When gaseous Zr(SiCl3)Cl2 (name: dichloro(trichlorosilyl)zirconium) is calculated with ωB97M-V//ωB97X-D3(BJ) (remark: not checked against measurements), the adiabatic ionisation potential (AIP) for forming the rearranged cation is 6.96 eV.

When gaseous [MgBr2]2 (name: magnesium dibromide dimer) is calculated with B2GP-PLYP-D3(BJ)//ωB97X-D3(BJ) (remark: not checked against measurements), the IE_ad is 9.63 eV, the vertical EA is 0.68 eV, the EA_ad (rearranged anion structure) is 1.82 eV and the VDE of the rearranged anion is 2.74 eV.

When gaseous CH3NC(CH3)NH is calculated with ωB97M-V//ωB97X-D3(BJ) (remark: not checked against measurements), the adiabatic ionisation potential (AIP) for forming the rearranged cation is 6.31 eV.

We ran ωB97M-V//ωB97X-D3(BJ) on gaseous NiCl2 (name: nickel dichloride) (remark: not checked against measurements; a ground state's spin is unsure; spin-contaminated) and found that its IE_ad is 11.39 eV.

We ran B2GP-PLYP-D3(BJ)//ωB97X-D3(BJ) on gaseous InCl(OiPr) (name: chloro(isopropoxo)indium) (remark: not checked against measurements; the ion is at best metastable) and found that its IE_ad is 7.46 eV.

We ran CCSD(T)//ωB97X-D3(BJ) on gaseous SiH3F (name: fluorosilane) (remark: not checked against measurements) and found that its adiabatic ionisation potential (AIP) for forming the cation as weakly bound fragments is 11.22 eV.

We ran r2SCAN-D4//ωB97X-D3(BJ) on gaseous Ir(MeCp) (name: (methylcyclopentadienyl)iridium) (remark: not checked against measurements) and found that its IE_ad is 6.38 eV, its vertical EA is 1.05 eV, its EA_ad is 1.17 eV and its vertical detachment energy of the anion is 1.27 eV.

When gaseous Mo(NtBu)(NMe2) (name: (tert-butylimido)(dimethylamido)molybdenum) is calculated with r2SCAN-D4//ωB97X-D3(BJ) (remark: not checked against measurements; a ground state's spin is unsure), the IE_ad is 6.15 eV.

We ran ωB97M-V//ωB97X-D3(BJ) on gaseous SnH2(SMe) (name: dihydrido(methanethiolato)tin) (remark: not checked against measurements) and found that its IE_ad is 7.01 eV.

When gaseous PhNMe2 (name: N,N-dimethylaniline) is calculated with r2SCAN-D4//ωB97X-D3(BJ), the IE_ad is 6.95 eV.

We ran B2GP-PLYP-D3(BJ)//ωB97X-D3(BJ) on gaseous VBr (name: vanadium monobromide) (remark: not checked against measurements) and found that its IE_ad is 7.32 eV and its vertical EA is 1.12 eV.

We ran ωB97M-V//ωB97X-D3(BJ) on gaseous TaCl4(dmp) (name: tetrachloro(3-dimethylaminopropyl)tantalum) (remark: not checked against measurements; the ion is at best metastable) and found that its IE_ad is 8.26 eV.

When gaseous ReO (name: rhenium monoxide) is calculated with ωB97M-V//ωB97X-D3(BJ) (remark: not checked against measurements; a ground state's spin is unsure; lacks the spin-orbit correction), the IE_ad is 8.53 eV, the vertical EA is 1.61 eV and the EA_ad is 1.71 eV.

We ran CCSD(T)//ωB97X-D3(BJ) on gaseous BFCl (name: chlorofluoroboron) and found that its IE_ad is 7.86 eV.

We ran B2GP-PLYP-D3(BJ)//ωB97X-D3(BJ) on gaseous Te2 (name: ditellurium) (remark: not checked against measurements; spin-contaminated) and found that its IE_ad is 8.25 eV.

When gaseous Co(OH2) (name: aquacobalt) is calculated with ωB97M-V//ωB97X-D3(BJ) (remark: not checked against measurements; an electronic state is unsure), the IE_ad is 6.17 eV.

We ran r2SCAN-D4//ωB97X-D3(BJ) on gaseous IrO2Cl2 (name: dichlorodioxoiridium) (remark: not checked against measurements) and found that its IE_ad is 9.73 eV, its vertical EA is 2.72 eV and its EA_ad is 3.96 eV.

We ran ωB97M-V//ωB97X-D3(BJ) on gaseous AsH (name: arsenic monohydride) and found that its IE_ad is 9.43 eV.

When gaseous Ru(iPrCp)2 (name: bis(isopropylcyclopentadienyl)ruthenium) is calculated with B2GP-PLYP-D3(BJ)//ωB97X-D3(BJ) (remark: not checked against measurements), the IE_ad is 7.02 eV.

We ran r2SCAN-D4//ωB97X-D3(BJ) on gaseous GaMe2(NiPr2) (name: (diisopropylamido)dimethylgallium) (remark: not checked against measurements) and found that its IE_ad is 6.76 eV.

When gaseous BMeI2 (name: diiodo(methyl)borane) is calculated with ωB97M-V//ωB97X-D3(BJ) (remark: not checked against measurements), the adiabatic ionisation potential (AIP) for forming the rearranged cation is 9.09 eV, the vertical EA is 0.25 eV, the EA_ad is 0.69 eV and the vertical detachment energy of the anion is 1.54 eV.

We ran PBE0-D3(BJ)//ωB97X-D3(BJ) on gaseous Rh(NO) (name: nitrosylrhodium) (remark: not checked against measurements) and found that its IE_ad is 7.90 eV, its vertical EA is 0.90 eV, its EA_ad is 0.95 eV and its vertical detachment energy of the anion is 1.03 eV.

When gaseous Ta(OMe) (name: methoxotantalum) is calculated with B2GP-PLYP-D3(BJ)//ωB97X-D3(BJ) (remark: not checked against measurements; spin-contaminated; a ground state's spin is unsure), the IE_ad is 6.45 eV.

When gaseous SnH(OH2) (name: aquahydridotin) is calculated with ωB97M-V//ωB97X-D3(BJ) (remark: not checked against measurements), the IE_ad is 6.19 eV.